First-principles data

Sn3GeSi2 (C222) by r2SCAN -> heat of formation 0.11 eV atom⁻¹
Ta5Rh (Cmmm) by HSE06 -> density of electronic states g(E) within roughly 0.2 eV on either side of the Fermi level 0.523 states/eV per atom